| formula | method | remark | log10 of an upper bound on the rate constant in s⁻¹ (300 °C, in 100 Pa of N2) |
|---|---|---|---|
| the gas-phase reaction Pt(CH3)3Cp → Pt(CH3)2Cp + CH3 | a collision-limit estimate on ωB97M-V//PBE0-D3(BJ) with Lindemann falloff | not checked against measurements | -0.8 |